{"formula": "H at the Σ17(410)[001] STGB in fcc Cu", "case": "solute concentration at the boundary of 1 atom/0.79 nm²", "xc": "RPBE", "remark": "the same calculation in r2SCAN missed its lab check", "segregation energy from an interstitial site in bulk Cu (negative if bound) (most stable site) [eV]": -0.22}
{"formula": "hydrogen at the coincidence-lattice interface of copper (111) with the nitrogen-terminated (0001) face of WC-type TaN", "case": "Γ = 1/0.66 atoms/nm², 4:3 interface supercell, twisted by 30°, TaN lattice strained -0.6% and -0.6%", "xc": "PBEsol", "remark": "not checked against measurements; an idealized interface, with no sites tried inside the TaN", "segregation energy from an interstitial site in bulk Cu (negative if bound) (most stable site) [eV]": 0.06}
{"formula": "C at the coincidence interface of Cu(111) with N-terminated TiN(111)", "case": "one solute atom per 0.66 nm², matched at 4:3 surface cells, rotated by 30°, TiN strained by -2.4% and -2.4%", "xc": "PBEsol", "remark": "not checked against measurements; an idealized interface, with no sites tried inside the TiN", "segregation energy from an interstitial site in bulk Cu (negative if bound) (most stable site) [eV]": -0.15}